am-InGaZnO4, Zn atom (bonded to 4 O; 3.84 Å from the defect) at an O vacancy (charge 0; the missing O was bonded to 1 Ga and 2 Zn; nearest metals Zn at 1.6 Å, Ga at 1.7 Å, Zn at 1.8 Å, Zn at 2.7 Å and Zn at 3.3 Å) by r²SCAN (remark: such values missed their lab check; a learned potential made the glass) -> quadrupole coupling C_Q of ⁶⁷Zn 23.7 MHz, field-gradient asymmetry η 0.57